Computed values

Formula & Symmetry & Method & Result \\
\hline
Na4SrGe2Se6 & C2 & r²SCAN+rVV10 & mean atoms-in-molecules (AIM) charge on Na 0.86 e; mean atoms-in-molecules (AIM) charge on Sr 1.52 e; mean atoms-in-molecules (AIM) charge on Ge 0.81 e; mean atoms-in-molecules (AIM) charge on Se -1.10 e \\
Ti2Rh5Au & Pbam & DFT-r2SCAN & reflectivity at 450 nm 70 %; reflectivity at 550 nm 63 %; reflectivity at 633 nm 64 %; reflectivity at 650 nm 65 % \\
NH4PbCl3 & R3 & DFT-r2SCAN & effective mass of conduction electrons within the a–b plane 0.75 m₀; electron mass parallel to the c-axis 0.39 m₀ \\
RaSe3 & P-421m & r²SCAN+SOC & VB spin splitting 0.00 meV; CB spin splitting 1 meV \\
NaMg2AlS4 & I-42m & DFT-r2SCAN & E_f -1.52 eV per atom \\
YNiB4 & I4/mmm & DFT-r2SCAN & ε″ (interband, 3 eV) 9.4; ε″ (interband, 5 eV) 7.6 \\
CeIrIn & P-62m & DFT-r2SCAN & E_f -0.77 eV per atom \\
Sc6InGa5 & Immm & DFT-r2SCAN & ε″ (interband, 0.5 eV) 17; ε″ (interband, 0.75 eV) 20; ε″ (interband, 1 eV) 29; ε″ (interband, 1.25 eV) 44; ε″ (interband, 1.5 eV) 36; ε″ (interband, 2 eV) 25 \\
Pt4Sn5 & P63/mmc & DFT-r2SCAN & Fermi-level DOS including spin-orbit effects 0.31 per eV per atom \\
Cr5Se6 & P-31c & DFT-r2SCAN & selenium electric field gradient (V_zz) -6.99 ×10²¹ V/m²; Se quadrupolar asymmetry parameter η_Q 0.33 \\
Rb2SrCaCl6 & P21/c & r²SCAN+rVV10 & rubidium electric field gradient (V_zz) -1.65 ×10²¹ V/m²; Rb quadrupolar asymmetry parameter η_Q 0.09; absolute value of the nuclear quadrupole coupling constant of rubidium 5.33 MHz; highest pure quadrupole resonance frequency of rubidium 2.67 MHz; strontium electric field gradient (V_zz) 0.54 ×10²¹ V/m²; Sr quadrupolar asymmetry parameter η_Q 0.66 \\
Y3Rh2Sn3 & Cmcm & DFT-r2SCAN & reflectivity at 450 nm 44 %; reflectivity at 550 nm 46 %; reflectivity at 633 nm 42 %; reflectivity at 650 nm 43 % \\